compound & system & method & remark & result \\
\hline
Cl-doped 2H-WS2 (P63/mmc) with 1% of S sites substituted (3.7×10²⁰ cm⁻³) & bulk, supercell with neutral dopants, fixed undoped r2SCAN+rVV10 lattice, Wyckoff site symmetry m, spin-orbit coupling omitted & LAK on r²SCAN+rVV10 geometries & not checked against measurements; another form is close in energy, and other methods may prefer it & energy shift upon doping of the lowest majority-spin level of the split conduction band minimum -0.027 eV; spectral weight of the lowest sublevel of the split conduction band edge (majority spin) 83 %; majority-spin energy shift due to doping of the second-lowest-lying level of the split conduction band bottom 0.032 eV; spectral weight of the second-lowest component of the split conduction band edge, spin majority 8 % \\
BAs (F-43m) at 6.25% C occupancy of the B site (2.3×10²¹ C atoms per cm³) & periodic charge-neutral doping, pristine r2SCAN lattice constants, SOC not included & HSE06 on r²SCAN geometries & not checked against measurements & shift of the lowest split CBM level upon doping -0.262 eV; Bloch spectral weight of the lowest-lying level of the split CB edge 86 %; shift with doping of the next-to-lowest level of the split conduction band minimum (CBM) 0.639 eV; spectral weight carried by the second-lowest level arising from the conduction-band-edge splitting 12 % \\
heavily doped GaP (F-43m) with 1.56% substitution of Ga by Sn ([Sn] = 3.9×10²⁰ cm⁻³) & periodic charge-neutral doping, pristine r2SCAN lattice constants, SOC not included & TASK on r²SCAN geometries & not checked against measurements; its carriers are neither clearly free nor bound; the conduction band edge is ill-defined & shift of the lowest split CBM level upon doping -0.075 eV; Bloch spectral weight of the lowest-lying level of the split CB edge 81 %; shift with doping of the next-to-lowest level of the split conduction band minimum (CBM) 0.083 eV; spectral weight carried by the second-lowest level arising from the conduction-band-edge splitting 10 %; doping-induced shift of the third-lowest sublevel of the split conduction band edge 0.222 eV; SW of the third-lowest conduction-band-edge sublevel 8 % \\
2H-MoS2 (P63/mmc) with Sb on 2.08% of the S sites (7.7×10²⁰ cm⁻³) & bulk layered crystal, periodic array of neutral dopants, at the undoped r2SCAN+rVV10 lattice, no spin-orbit coupling & TASK on r²SCAN+rVV10 geometries & not checked against measurements & shift of the lowest split CBM level upon doping -0.015 eV; Bloch spectral weight of the lowest-lying level of the split CB edge 85 %; shift with doping of the next-to-lowest level of the split conduction band minimum (CBM) 0.084 eV; spectral weight carried by the second-lowest level arising from the conduction-band-edge splitting 8 % \\
Zn2SnO4 (P4122) with Zr on 12.5% of the Zn sites (3.1×10²¹ cm⁻³) & periodic array of neutral dopants, site beside 4 O, at the undoped r2SCAN lattice, site symmetry 1, no spin-orbit coupling & TASK on r²SCAN geometries & not checked against measurements; the host is distorted throughout the cell; another form is close in energy, and other methods may prefer it; the conduction band edge is ill-defined & shift of the lowest split CBM level upon doping -1.661 eV; Bloch spectral weight of the lowest-lying level of the split CB edge 32 %; shift with doping of the next-to-lowest level of the split conduction band minimum (CBM) 0.918 eV; spectral weight carried by the second-lowest level arising from the conduction-band-edge splitting 45 % \\
Pb-doped 4H-SiC (P6₃mc, 1.56% of C sites substituted, 7.6×10²⁰ cm⁻³) & ordered array of neutral impurities on hexagonal (h) sites, 4 nearest-neighbor Si, pure host's r2SCAN lattice, local symmetry 3m, spin-orbit coupling neglected & LAK on r²SCAN geometries & not checked against measurements; another form is close in energy, and other methods may prefer it & shift of the lowest split CBM level upon doping -0.291 eV; Bloch spectral weight of the lowest-lying level of the split CB edge 23 %; shift with doping of the next-to-lowest level of the split conduction band minimum (CBM) -0.042 eV; spectral weight carried by the second-lowest level arising from the conduction-band-edge splitting 7 %; doping-induced shift of the third-lowest sublevel of the split conduction band edge 0.041 eV; SW of the third-lowest conduction-band-edge sublevel 65 % \\
2H-MoS2 (P63/mmc) with Br on 2.08% of the S sites (7.7×10²⁰ cm⁻³) & bulk layered crystal, periodic array of neutral dopants, at the undoped r2SCAN+rVV10 lattice, site symmetry 3m, no spin-orbit coupling & LAK on r²SCAN+rVV10 geometries & not checked against measurements; another form is close in energy, and other methods may prefer it & energy shift upon doping of the lowest majority-spin level of the split conduction band minimum -0.328 eV; spectral weight of the lowest sublevel of the split conduction band edge (majority spin) 18 %; majority-spin energy shift due to doping of the second-lowest-lying level of the split conduction band bottom -0.060 eV; spectral weight of the second-lowest component of the split conduction band edge, spin majority 45 %; shift upon doping of the third-lowest split CB-edge level, spin-majority 0.024 eV; spectral weight of the third-lowest level into which the conduction band edge splits, majority spin 31 % \\
SiGe (F-43m) with V on 1.56% of the Ge sites (3.7×10²⁰ cm⁻³) & ordered alloy, periodic array of neutral dopants, at the undoped r2SCAN lattice, no spin-orbit coupling & TASK on r²SCAN geometries & not checked against measurements & energy shift upon doping of the lowest majority-spin level of the split conduction band minimum -0.009 eV; spectral weight of the lowest sublevel of the split conduction band edge (majority spin) 51 %; majority-spin energy shift due to doping of the second-lowest-lying level of the split conduction band bottom 0.140 eV; spectral weight of the second-lowest component of the split conduction band edge, spin majority 39 % \\
2H-MoSe2 (P63/mmc) with O on 2.08% of the Se sites (6.7×10²⁰ cm⁻³) & bulk layered crystal, periodic array of neutral dopants, at the undoped r2SCAN+rVV10 lattice, no spin-orbit coupling & TASK on r²SCAN+rVV10 geometries & not checked against measurements & shift of the lowest split CBM level upon doping 0.031 eV; Bloch spectral weight of the lowest-lying level of the split CB edge 81 %; shift with doping of the next-to-lowest level of the split conduction band minimum (CBM) 0.130 eV; spectral weight carried by the second-lowest level arising from the conduction-band-edge splitting 9 % \\
GaN (space group P63mc) doped with 1.2×10²¹ cm⁻³ Pb (2.78% of the Ga sublattice) & periodic charge-neutral doping, pristine r2SCAN lattice constants, SOC not included & r²SCAN & not checked against measurements; its carriers are neither clearly free nor bound; the conduction band edge is ill-defined & energy shift upon doping of the lowest majority-spin level of the split conduction band minimum -0.704 eV; spectral weight of the lowest sublevel of the split conduction band edge (majority spin) 55 %; majority-spin energy shift due to doping of the second-lowest-lying level of the split conduction band bottom 0.531 eV; spectral weight of the second-lowest component of the split conduction band edge, spin majority 44 % \\
3C-SiC (F-43m) with Se on 3.12% of the C sites (1.5×10²¹ cm⁻³) & periodic array of neutral dopants, at the undoped r2SCAN lattice, no spin-orbit coupling & TASK on r²SCAN geometries & not checked against measurements & shift of the lowest split CBM level upon doping -0.777 eV; Bloch spectral weight of the lowest-lying level of the split CB edge 32 %; shift with doping of the next-to-lowest level of the split conduction band minimum (CBM) 0.008 eV; spectral weight carried by the second-lowest level arising from the conduction-band-edge splitting 66 % \\
cubic SrTiO3 (Pm-3m) containing 2.1×10²¹ cm⁻³ substitutional Zr on Ti sites (12.5% site fraction) & periodic charge-neutral doping, pristine r2SCAN lattice constants, SOC not included & LAK on r²SCAN geometries & not checked against measurements; forms that distort the whole host were lower & shift of the lowest split CBM level upon doping 0.052 eV; Bloch spectral weight of the lowest-lying level of the split CB edge 73 %; shift with doping of the next-to-lowest level of the split conduction band minimum (CBM) 0.432 eV; spectral weight carried by the second-lowest level arising from the conduction-band-edge splitting 25 % \\
Zn2SnO4 (P4122) with Sb at 3.1×10²¹ cm⁻³ on 12.5% of Zn sites & neutral dopant in a periodic supercell, site coordinated by 4 O, undoped r2SCAN lattice parameters, site symmetry 2, without SOC & LAK on r²SCAN geometries & not checked against measurements; its carriers are neither clearly free nor bound; the conduction band edge is ill-defined & shift of the lowest split CBM level upon doping -2.060 eV; Bloch spectral weight of the lowest-lying level of the split CB edge 39 %; shift with doping of the next-to-lowest level of the split conduction band minimum (CBM) 0.741 eV; spectral weight carried by the second-lowest level arising from the conduction-band-edge splitting 52 % \\
4H-SiC (P63mc) with S on 1.56% of the C sites (7.6×10²⁰ cm⁻³) & periodic array of neutral dopants, site beside 4 Si (hexagonal), at the undoped r2SCAN lattice, site symmetry m, no spin-orbit coupling & LAK on r²SCAN geometries & not checked against measurements; another form is close in energy, and other methods may prefer it & shift of the lowest split CBM level upon doping -1.085 eV; Bloch spectral weight of the lowest-lying level of the split CB edge 11 %; shift with doping of the next-to-lowest level of the split conduction band minimum (CBM) -0.051 eV; spectral weight carried by the second-lowest level arising from the conduction-band-edge splitting 74 % \\
BP (F-43m) at 6.25% O occupancy of the P site (2.7×10²¹ O atoms per cm³) & ordered doping, neutral 3m-symmetry centers, lattice parameters constrained to undoped r2SCAN values, excluding spin-orbit coupling & LAK on r²SCAN geometries & not checked against measurements & minority-spin energy shift of the lowest split CBM component (doped minus undoped) -0.128 eV; minority-spin CB edge spectral weight in the lowest split component 60 %; minority-spin CB edge shift (doped − undoped), second-lowest split level 0.573 eV; 2nd-lowest E_c sublevel spectral weight (minority spin) 33 % \\
GaP (F-43m) with C on 1.56% of the Ga sites (3.9×10²⁰ cm⁻³) & periodic array of neutral dopants, at the undoped r2SCAN lattice, no spin-orbit coupling & TASK on r²SCAN geometries & not checked against measurements & energy shift upon doping of the lowest majority-spin level of the split conduction band minimum -0.086 eV; spectral weight of the lowest sublevel of the split conduction band edge (majority spin) 49 %; majority-spin energy shift due to doping of the second-lowest-lying level of the split conduction band bottom 0.049 eV; spectral weight of the second-lowest component of the split conduction band edge, spin majority 37 % \\
β-Ga2O3 (C2/m) with Pb on 8.33% of the Ga sites (3.2×10²¹ cm⁻³) & periodic array of neutral dopants, site beside 6 O, at the undoped r2SCAN lattice, site symmetry m, no spin-orbit coupling & HSE06 on r²SCAN geometries & not checked against measurements; the conduction band edge is ill-defined & energy shift upon doping of the lowest majority-spin level of the split conduction band minimum -2.138 eV; spectral weight of the lowest sublevel of the split conduction band edge (majority spin) 48 %; majority-spin energy shift due to doping of the second-lowest-lying level of the split conduction band bottom 0.982 eV; spectral weight of the second-lowest component of the split conduction band edge, spin majority 48 % \\